First-principles data

PtAg2Cu3 (Pmmm), (110) surface, 8.8 Å film by rMS-RPBEl => E$_{vac}$ − E$_F$ 4.64 eV
tetragonal Sn$_5$SSe$_4$ (I4/mmm), (001) surface plane, 14.8-Å-thick slab by PBEsol => E$_{vac}$ − E$_F$ 4.01 eV
tetragonal MgNi$_2$Si$_2$ (I4/mmm), (100) surface plane, 11.4-Å-thick slab by HSE12s => E$_{vac}$ − E$_F$ 4.59 eV
cubic MnRhPtAl (F$\bar{4}$3m), (110) surface plane, 4.3-Å-thick slab by WC => E$_{vac}$ − E$_F$ 4.75 eV
tetragonal MgHf$_2$Ni$_2$ (P4/mbm), (100) surface plane, 3.6-Å-thick slab by vdW-DF-cx => E$_{vac}$ − E$_F$ 3.70 eV
RhGaSe$_3$, Sn substituting for Ga in a sheet, 1/4 substitution by r²SCAN => E$_{vac}$ − E$_F$ 5.14 eV
monoclinic Y$_2$Pt$_6$Si (C2/m), (100) surface plane, 9.3-Å-thick slab by r²SCAN => E$_{vac}$ − E$_F$ 4.13 eV
orthorhombic MgPd$_2$As (Pnma), (001) surface plane, 5.6-Å-thick slab by PBEsol => E$_{vac}$ − E$_F$ 4.49 eV